Within r2SCAN, cubic ScMgNiRu (space group F$\bar{4}$3m) is found to have an electrons per atom (filled shells, Sc 3d) of 1.9, a band centre from the Fermi level (filled shells, Sc 3d) of -2.00 eV, an electrons per atom (filled shells, Ni 3d) of 8.9, a band centre from the Fermi level (filled shells, Ni 3d) of -1.64 eV, an electrons per atom (filled shells, Ru 4d) of 7.9 and a band centre from the Fermi level (filled shells, Ru 4d) of -1.58 eV.
Within r2SCAN+rVV10, monoclinic C$_{13}$H$_{15}$CuN$_{3}$O$_{5}$ (space group Pc) is found to have an electrons per atom (filled shells, C 2p) of 2.6, a band centre from the valence band top (filled shells, C 2p) of -5.67 eV, an electrons per atom (filled shells, O 2p) of 4.8 and a band centre from the valence band top (filled shells, O 2p) of -3.71 eV.
Within r2SCAN, orthorhombic PbSO$_{3}$ (space group Pnma) is found to have an electrons per atom (filled shells, O 2p) of 4.8 and a band centre from the valence band top (filled shells, O 2p) of -3.55 eV.
orthorhombic Li$_{4}$SrCaSi$_{2}$O$_{8}$ (space group Pbcm) was studied in r2SCAN, where its electrons per atom (filled shells, Si 3p) equals 0.9, its band centre from the valence band top (filled shells, Si 3p) equals -3.42 eV, its electrons per atom (filled shells, O 2p) equals 5.3 and its band centre from the valence band top (filled shells, O 2p) equals -1.83 eV.
Within r2SCAN, tetragonal Ba$_{2}$MgPd$_{4}$In$_{3}$ (space group P$\bar{4}$m2) is found to have an electrons per atom (filled shells, In 5p) of 2.3 and a band centre from the Fermi level (filled shells, In 5p) of -2.32 eV.
orthorhombic LiTiO$_{2}$ (space group Fddd) was studied in r2SCAN+U, where its electrons per atom (filled shells, Ti 3d) equals 2.2, its band centre from the valence band top (filled shells, Ti 3d) equals -3.85 eV, its electrons per atom (filled shells, O 2p) equals 5.1 and its band centre from the valence band top (filled shells, O 2p) equals -5.30 eV.
monoclinic Ra$_{2}$Eu(BO$_{3}$)$_{2}$ (space group C2/m) was studied in r2SCAN, where its electrons per atom (filled shells, O 2p) equals 5.0 and its band centre from the Fermi level (filled shells, O 2p) equals -6.27 eV.
Within r2SCAN+rVV10, monoclinic C$_{12}$H$_{10}$O$_{12}$Pb$_{3}$ (space group C2/c) is found to have an electrons per atom (filled shells, C 2p) of 2.4, a band centre from the valence band top (filled shells, C 2p) of -5.15 eV, an electrons per atom (filled shells, O 2p) of 4.7 and a band centre from the valence band top (filled shells, O 2p) of -3.18 eV.
tetragonal Mg$_{4}$ZrAg (space group P4/mmm) was studied in r2SCAN, where its electrons per atom (filled shells, Zr 4d) equals 3.6, its band centre from the Fermi level (filled shells, Zr 4d) equals -1.05 eV, its electrons per atom (filled shells, Ag 4d) equals 9.9 and its band centre from the Fermi level (filled shells, Ag 4d) equals -5.38 eV.
Within r2SCAN, Yb2Sn2O7 (space group Fd-3m) is found to have an electrons per atom (filled shells, Sn 5p) of 0.9, a band centre from the valence band top (filled shells, Sn 5p) of -3.84 eV, an electrons per atom (filled shells, O 2p) of 5.0 and a band centre from the valence band top (filled shells, O 2p) of -2.33 eV.
Ra2GdNpO6 (space group Fm-3m) was studied in r2SCAN+U, where its electrons per atom (filled shells, Gd 5d) equals 1.3, its band centre from the valence band top (filled shells, Gd 5d) equals -3.77 eV, its electrons per atom (filled shells, Gd 4f) equals 7.1, its band centre from the valence band top (filled shells, Gd 4f) equals -3.28 eV, its electrons per atom (filled shells, Np 6d) equals 1.7 and its band centre from the valence band top (filled shells, Np 6d) equals -4.13 eV.
Ag7In2Ga2 (space group C2/m) was studied in r2SCAN, where its electrons per atom (filled shells, Ga 4s) equals 1.4, its band centre from the Fermi level (filled shells, Ga 4s) equals -6.27 eV, its electrons per atom (filled shells, Ga 4p) equals 2.4 and its band centre from the Fermi level (filled shells, Ga 4p) equals -3.34 eV.